an isolated pair of neutral Be and Tl atoms, lowest electronic state found by scalar-relativistic r²SCAN -> gap from the lowest to the next electron configuration found with the atoms 0.8 Å apart 0.87 eV, gap from the lowest to the next electron configuration found with the atoms 0.9 Å apart 0.93 eV, gap from the lowest to the next electron configuration found with the atoms 1.4 Å apart 0.96 eV, gap from the lowest to the next electron configuration found with the atoms 1.5 Å apart 0.78 eV, gap from the lowest to the next electron configuration found with the atoms 1.6 Å apart 0.57 eV, gap from the lowest to the next electron configuration found with the atoms 1.8 Å apart 0.12 eV
aqueous [Co(CHO2)(H2O)5]⁺, octahedral, quartet, ligand bound by 1 carboxyl O; ligand, in any protonation state: formate by B3LYP-D4/C-PCM with no outer waters -> O–H bond length for the most positively charged H 0.971 angstrom, ZPE correction 383.1 kJ mol⁻¹, CN of Co 6
the gas-phase dissociative ionization e⁻ + SiCl2(PH3) → SiCl2 + PH3⁺ + 2 e⁻ by CCSD(T)//ωB97X-D3(BJ) (remark: not checked against measurements) -> 0 K thermochemical threshold energy 10.07 eV
gaseous Nb(SiH3)Cl4, name: tetrachloro(silyl)niobium by ωB97M-V//ωB97X-D3(BJ) -> Nb 4d character of the added electron's orbital in the geometry-optimised anion 73 %, Cl 3p character of the added electron's orbital in the geometry-optimised anion 21 %, proportion of the additional electron's orbital in the relaxed negative ion not described by the free atoms' occupied shells 5 %, RMS orbital radius of the additional electron in the relaxed negative ion 1.6 angstrom
a 6-atom Cu cluster on bare Si(100), with buckled dimers (p(2×2)), lowest heaped or upright form by r²SCAN+rVV10 (remark: an atom lies within the surface) -> shortest Cu-Cu distance in the cluster 2.44 angstrom, min. distance to a surface silicon atom 2.31 angstrom, Σq_Bader over the cluster atoms -0.35 e, μ_spin(cluster), Hirshfeld 0.0 μB, E_adh, frozen free-cluster reference (positive = bound) 12.99 eV
amorphous In-Ga-Zn-O (In:Ga:Zn = 10:1:1), In atom (neighbours O at 2.01, 2.05, 2.08, 2.26 and 2.34 Å; nearest metal In at 3.27 Å; 2.51 Å from the defect) at an O vacancy (charge +2; the missing O was bonded to 3 In and 1 Zn; nearest metals In at 2.5 Å, In at 2.5 Å, In at 2.6 Å, Zn at 2.7 Å and In at 3.3 Å) by LAK ΔSCF on r²SCAN geometries (remark: not checked against measurements; a learned potential made the glass; without the cell's charged background, about 0.2 eV higher per unit of positive charge) -> In 3d BE shift vs. mean In BE of the defect-free film 0.18 eV
clean (110)-oriented NiAl surface, surface Ni atom (bonded to 6 Al and 4 Ni, and to C of the adsorbate; 0.1 Å below the adsorbate-free surface's top heavy atom; one of 2 alike) beside reacted InMe3 (split into C2H6In (on Al and Ni) and CH3 (on Al and Ni)), surface concentration Γ = 1.08 nm⁻² by r²SCAN on r²SCAN+rVV10 geometries (remark: other products may be lower) -> Bader charge on Ni in the ground state -1.30 e, final-state Bader charge of Ni, including the core-hole charge -0.54 e
F-43m SiGe containing 7.3×10²⁰ cm⁻³ of Bi_Si defects (3.12% of Si sites), neutral dopants arranged periodically in an ordered alloy, fixed undoped r2SCAN cell, without spin-orbit interaction by TASK on r²SCAN geometries (remark: not checked against measurements; the band is ill-defined at some k-points) -> spectral weight retained by the unfolded band at EF 57 %, proportion of the band's wavefunction weight on Bi sites at E = EF 8.6 %, fraction of the band on the replaced host atom prior to doping, at the Fermi surface 1.5 %
Y-Nb co-doped m-Hf0.5Zr0.5O2 (P21/c), 12.5 cat% Y and 12.5 cat% Nb, fully relaxed, single Hf12Zr12Y4Nb4O64 SQS by r²SCAN (remark: not checked against measurements) -> shortest lattice parameter of the pseudocubic cell 5.150 angstrom, intermediate pseudocubic lattice constant 5.220 angstrom, longest pseudocubic lattice constant 5.331 angstrom
a-InGaZnO4 (low density, 5.24 g/cc), O atom (bonded to 1 In and 2 Zn at 1.87 to 2.09 Å), defect-free, melt-quenched sample 1 by LAK on r²SCAN geometries (remark: such values missed their lab check; a learned potential made the glass) -> oxygen-17 quadrupolar coupling C_Q 4.87 MHz
beta-Si3N4 in P63/m, Ge on Si's site next to a vacancy of N, charge 0, spin 1/2, on the N site with 3 Si at a mean 1.73 Å, about Cs symmetry, nucleus: Si with 3 N at 1.71 to 1.73 Å, 3.25 Å from the atom with the most spin by HSE -> Voronoi atomic spin population ρ 0.236 electrons, spin-up minus spin-down s occupation in the atom's PAW sphere 0.041 electrons, p-projected spin magnetization within the atom's PAW sphere 0.079 electrons, atomic d spin population ρd (PAW sphere) 0.010 electrons
amorphous Si2N2O functionalized with NH2 at 1.7/nm², OH at 3.4/nm² and NH at 3.4/nm², reaction O-H* + PCl3 → O-PCl2* + HCl, cell footprint 1.18 nm², gas pressure set to 10 Pa by transition-state theory on optB88-vdW//r²SCAN+rVV10 (remark: r2SCAN+rVV10 missed its lab check on sticking probabilities; its edge-sharing tetrahedra may be unusually reactive; one patch of a glass that a learned potential made; the adsorbed by-product has given its proton to another atom; the slab has a lower form; with estimated vibrations) -> log10 of the net rate per site in s⁻¹ at 150 °C, ignoring competing reactions -5.6, log10 of the net rate per site in s⁻¹ at 250 °C, ignoring competing reactions -4.8, log10 of the net rate per site in s⁻¹ at 350 °C, ignoring competing reactions -4.2, log10 of the net rate per site in s⁻¹ at 450 °C, ignoring competing reactions -3.7
gaseous GaFI⁺, singlet, cation of: fluoroiodogallium by ωB97X-D3(BJ) -> q_Hirshfeld(Ga) 0.90 e, q_Hirshfeld(F) -0.18 e, q_Hirshfeld(I) 0.29 e
tetragonal BaTiO3 in P4mm, Ru on Ba's site by DD-RSH-CAM (remark: the perfect host is probably unstable at 0 K; a charge may not be stable; a further charge may be stable; the carriers may be the host's own) -> most positive thermodynamically stable charge state 6 e
gas-phase dissociative ionization e⁻ + BMe2(OSiH3) → BMe2 + SiH3O⁺ (rearranged) + 2 e⁻ by PBE0-D3(BJ)//ωB97X-D3(BJ) (remark: not checked against measurements) -> 0 K thermochemical threshold energy 12.49 eV
amorphous In-Ga-Zn oxide (In:Ga:Zn = 3:1:1), O atom (bonded to 1 In, 1 Ga and 1 Zn; 3.15 Å from the defect) at an O vacancy holding two H (charge +2; as one H on metal and a hydroxyl; the missing O was bonded to 2 In and 2 Zn; nearest metals In at 2.0 Å, Zn at 2.2 Å, In at 2.4 Å, Zn at 2.7 Å and Zn at 3.1 Å) by r²SCAN (remark: such values missed their lab check; a learned potential made the glass) -> oxygen-17 quadrupolar coupling C_Q 4.07 MHz, EFG asymmetry parameter η 0.60
Ru(0001) slab with an ordered (2×2) overlayer of O adatoms in threefold hcp positions (¼ monolayer), C atom (in C4H12N2Si; bonded to 3 H and N; C-N 1.48 Å; one of 2 alike) of reacted SiH2(NMe2)2 (split into C4H12N2Si (on O and Ru) and 2 × H (on Ru)), surface concentration Γ = 0.99 nm⁻² by r²SCAN ΔSCF on r²SCAN+rVV10 geometries (remark: its lab check passed, but had no case like this; other products may be lower) -> binding energy Eb of the carbon 1s level with respect to the Fermi energy after calibration to one experimental line 285.15 eV
clean (010) facet of β-Ga2O3, ligand transfer O* + SOCl2 → O-SOCl* + Cl*, which hands Cl to a top Ga atom (originally bonded to 3 O), A = 1.37 nm² per surface cell by r²SCAN+rVV10 (remark: the surface is metastable, as it has a lower form) -> zero-point energy correction to the activation barrier, relative to the adsorbed state -0.01 eV, zero-point energy correction to the transition-state energy, relative to the separated reactants 0.02 eV, zero-point correction to the adsorption energy before reaction 0.03 eV, zero-point energy correction to the reaction energy, from separated reactants to product 0.05 eV
OH adlayer/TiSi(210) (Si-terminated, b < c < a), lateral cell area: 0.97 nm² by RPBE//rev-vdW-DF2 (remark: not checked against measurements) -> mean energy of formation per adsorbate from H2O(g) and H2(g) at 1.0 per nm² -0.65 eV, mean energy of formation per adsorbate from H2O(g) and H2(g) at 4.1 per nm² -0.51 eV, mean energy of formation per adsorbate from H2O(g) and H2(g) at 6.2 per nm² -0.52 eV
layered hexagonal (held flat) GaN with Zn on 4.17% of the cation sites and Nb on 2.08% of the cation sites, stress-free, one quasi-random Ga45Zn2NbN48 cell by GGA-PBEsol (remark: not checked against measurements) -> a lattice parameter 3.313 angstrom, lattice constant c 4.738 angstrom
perovskite-type SrTiO3, monoclinic Cc structure, (111) film constrained to the SrMoO3 lattice by GGA-PBEsol (remark: not checked against measurements; functionals give different space groups) -> strain energy E_strain relative to the zero-stress cell 25.1 meV per formula unit, mean biaxial stress (negative if compressive) 4.5 GPa, misfit strain um (biaxial, um > 0 for tension) 1.50 %
tetragonal (P42/nmc) HfO2 with Al on 12.5% of the cation sites, Ce on 6.25% of the cation sites and compensating vacancies on 3.12% of the O sites, stress-free, one quasi-random Hf26Al4Ce2O62 cell by r²SCAN+rVV10 (remark: the tetragonal cell is distorted, and is tetragonal only on average) -> ρ 9.418 g/cm³, ω_eff of the polar phonons 261 1/cm
amorphous SiO2 with 4.1 OH per nm², band of the bend of OH bonded to Si (the highest in wavenumber of 4 such; one mode per cell), 1.5 nm² cell by HSE06-D3(BJ) (remark: not checked against measurements; one small patch, and a learned potential made the glass) -> infrared intensity per cell for polarization perpendicular to the surface 30 km/mol
rhenium atom replacing selenium in a free-standing 2H-WSe$_{2}$ monolayer by HSE (remark: such values missed their lab check) -> charge-state transition level (+1/0) referenced to the VBM -0.01 eV, donor ionization energy (+1/0) 2.09 eV, position of the +1/0 defect transition level relative to E_vac -5.49 eV, acceptor ionization energy (0/−1) 1.87 eV, charge-state transition level (0/−1) under the CBM 0.21 eV, position of the 0/-1 defect transition level relative to E_vac -3.61 eV
bixbyite In2O3 in Ia-3, cubic, lithium incorporated on the indium sublattice (LiIn), at the In site with 6 O neighbors (average distance 2.19 Å), spin moment 1 μB in the +1 charge state and 0 μB in the 0 charge state by DD-r²SCAN (remark: the same atoms are lower as another defect) -> configuration-coordinate difference ΔQ between the q = +1 and q = 0 equilibrium geometries 3.28 amu^½ Å, largest atom displacement on changing charge state, +1/0 0.36 angstrom
gaseous AsH(iPr), name: hydrido(isopropyl)arsenic by PBE0-D3(BJ)//ωB97X-D3(BJ) (remark: not checked against measurements) -> vertical ionization energy 8.39 eV, IE_ad (rearranged cation structure) 7.73 eV, EA_vert 0.88 eV, adiabatic electron affinity EA_ad 0.97 eV, vertical electron detachment energy of the anion 0.96 eV
Ta in place of one Si atom 1.5 Å below the Si-terminated IrSi(011) surface, axes b < a < c by BEEF-vdW on rescaled rev-vdW-DF2 geometries (remark: the same calculation in rev-vdW-DF2 missed its lab check on pure metals; a whole plane shifted sideways, so it may depend on the slab's size; reference state: a whole plane shifted sideways, so it may depend on the slab's size) -> segregation energy ΔE_seg referenced to a like site 4.5 Å beneath the surface (negative values favour this site) 0.03 eV
a shorted capacitor of wurtzite AlN (0001) between Cu(001) electrodes, 8 cation planes thick, fcc Cu strained to fit the film, abrupt single-domain model by LDA on r²SCAN+rVV10 geometries (remark: not checked against measurements; the electrode is strained by up to 6.4%) -> through-thickness electric field in the film (positive along P, negative against it) -4.9 MV/cm
an O vacancy with added 2 F near the interface of amorphous HfO2 on amorphous InGaZn4O7, 1.8 Å into the amorphous HfO2 from interface 1 by HSE (remark: one site in one model; the defect moves or rebonds away from this site; a lower structure may be missing; not checked against measurements) -> binding energy against dissociation into 2 free F atoms (positive = bound), at EF = EV of amorphous InGaZn4O7 3.07 eV, binding energy of 2 F relative to free atoms (positive = bound), with the Fermi level at midgap of amorphous InGaZn4O7 5.54 eV, Eb relative to 2 free F atoms (positive if bound), EF at the CBM of a-InGaZn4O7 8.01 eV
SiO2 on the polar faces of Al0.25Ga0.75N, N atom (bonded to 1 Al at 1.88 Å and 3 Ga at 1.91 to 2.03 Å; 0.8 Å into the Al0.25Ga0.75N from the interface at the N face (000-1) of Al0.25Ga0.75N) in a stack by HSE (remark: one small model of the interface) -> IAO partial charge on N in the ground state -0.94 e
dissociation of adsorbed Ta(N(CH3)2)3 into adsorbed Ta(N(CH3)2)2 and N(CH3)2 on Si-terminated TaSi2(10-12) by optB88-vdW//rev-vdW-DF2 (remark: this method puts whole depositions too far uphill) -> reaction energy with each species adsorbed separately -0.32 eV
single F-for-O substitution in an amorphous oxide with cation composition In:Ga:Zn = 1:1:2, O site with Ga–O = 1.90 Å, Zn–O = 2.08, 2.25 Å and In–O = 2.09 Å before defect formation by HSE (remark: a learned potential made the glass; not checked against measurements; one site in one model; the ion has left its site, so it's more like an interstitial near a neutral vacancy; includes a lasting rearrangement of the glass) -> charge-state transition level (+1/−1) under the CBM -0.23 eV